Computed values

Ga<sub>2</sub>TeS in C2/m, #12, nanosheet, 2-layer slab
functional: HISS
VBM depth below vacuum: 5.96 eV